## cubic Sc₂MgO₄ (100) (space group Fd3̄m)
r2SCAN results
remark: may be polar
surface energy: 1.98 J/m²

## cubic Al₁₂Ga₁₂Os₇ (210) (space group Pm3̄)
r2SCAN results
remark: may be polar
surface energy: 1.47 J/m²

## MgCdI4 (space group I-4), (110) surface
r2SCAN results
surface energy: 0.20 J/m²

## cubic AlGaSc₂ (210) (space group Fm3̄m)
r2SCAN+rVV10 results
surface energy: 1.60 J/m²

## Mn3Co3GeSiP (space group P-6), (10-11) surface
r2SCAN results
surface energy: 1.83 J/m²

## cubic Os₂TiSc (311) (space group Fm3̄m)
PBEsol results
surface energy: 2.76 J/m²

## tetragonal PtBa₃S₂ (110) (space group I4/mmm)
r2SCAN results
surface energy: 0.37 J/m²

## BAs3O6 (space group P21), (011) surface
r2SCAN results
remark: perhaps lowered by a distortion
surface energy: 0.31 J/m²